Calculated properties

Task: estimate the LDA result for the (110) surface of zinc-blende InP (F-43m) (12.5 Å film).
Answer: IP 5.3 eV
Measurements on it find an ionisation energy of 5.69 eV (zincblende, (110) face, 300 K, photoemission).

Task: estimate the HSE06 result for the (010) surface of Sc4AlInN6 (Cmmm) (20.2 Å film).
Answer: IP 4.4 eV

Q: What does HSE06@PBE give for the (110) surface of anatase-type ZrO2 (I41/amd) (5.7 Å film)?
A: The IP is 7.9 eV.

Q: What does PBE+D3(BJ) give for a (010)-oriented orthorhombic Al3AsSb2 surface (Imm2) (film 12.7 angstroms in thickness)?
A: The IP is 4.9 eV.